Calculated properties

Dy2Hg3 (I4/mmm), (001) surface by r2SCAN → surface energy 0.9 J/m2
Cd5Te4S (R3m) by strained cells' stresses (r²SCAN) → longitudinal modulus, as AMSET was given it 62 GPa